{"compound": "Be₂Si₂AsP₃", "space_group": "C2", "system": "electrons in the conduction band", "method": "HSE06 with spin–orbit coupling", "peak relaxation-time-normalized power factor at 300 K [×10¹⁰ W/(m K² s)]": 6.5, "peak relaxation-time-normalized power factor at 600 K [×10¹⁰ W/(m K² s)]": 25, "peak relaxation-time-normalized power factor at 900 K [×10¹⁰ W/(m K² s)]": 52}
{"compound": "bismuth gold oxide (Bi₃AuO₆)", "space_group": "P2/m", "method": "DFT (r2SCAN)", "highest polar LO phonon frequency [cm^-1]": 611}